La₃AgO₆ in P2/m, silver self-interstitial (Agᵢ) by r2SCAN with HSE06 band edges (remark: further charges may be stable) -> (-/0) acceptor level above the valence band 1.69 eV, (-/0) acceptor level below the conduction band 0.78 eV
MgSnAsP in I212121, P vacancy by r2SCAN+rVV10 with HSE06 band edges -> E_ZPL (hole capture, initial charge -1) 0.88 eV, reorganization energy for hole capture by the q = -1 defect 0.24 eV, mean phonon energy ħω for hole capture at q = -1 17 meV, lower bound on the electron–phonon coupling strength (Huang–Rhys S) for hole capture at defect charge -1 14.1, classical barrier ΔEb for non-radiative hole capture in the -1 charge state 0.43 eV, PL peak position for radiative hole capture by the -1 charge state 0.64 eV